First-principles data

TaGaO4 (110) surface (No. 12), film thickness 10.8 Å by MS-PBEl (remark: doubtful: it includes the strain energy of another functional's geometry) => E_surf 0.64 J m⁻²
PdPtGe (P4/nmm), (100) surface, 5.7 Å film by PBEsol => E_surf 1.50 J m⁻²
Al2CaTe4 (100) surface (No. 97), film thickness 12.0 Å by HSE06 => E_surf 0.12 J m⁻²
InPd2 (010) surface (No. 62), film thickness 6.3 Å by r2SCAN => E_surf 1.33 J m⁻²
NiSc2La (110) surface (No. 123), film thickness 11.4 Å by mBEEF (remark: doubtful: it includes the strain energy of another functional's geometry) => E_surf 0.97 J m⁻²
Ag5Al (P-62m), (10-10) surface, 17.1 Å film by r2SCAN-L (remark: doubtful: it includes the strain energy of another functional's geometry) => E_surf 0.96 J m⁻²
Sc6Al2O (Fm-3m), (111) surface, 15.2 Å film by HSE06 (remark: doubtful: it includes the strain energy of another functional's geometry) => E_surf 1.33 J m⁻²
Ni4TiMg3 (110) surface (No. 123), film thickness 8.4 Å by HISS (remark: doubtful: it includes the strain energy of another functional's geometry) => E_surf 1.50 J m⁻²
YCo2Zn (R3m), (11-20) surface, 8.0 Å film by LDA (remark: doubtful: it includes the strain energy of another functional's geometry) => E_surf 1.93 J m⁻²
Sn2InLa6 (10-10) surface (No. 189), film thickness 22.6 Å by r2SCAN+D3(BJ)-ATM => E_surf 0.99 J m⁻²
Hf2Pt2InSb (I-42d), (110) surface, 6.7 Å film by mBEEF (remark: doubtful: it includes the strain energy of another functional's geometry) => E_surf 1.84 J m⁻²
Ni5Mn (100) surface (No. 65), film thickness 3.5 Å by MACE-MPA-0 (machine-learned potential) => E_surf 2.11 J m⁻²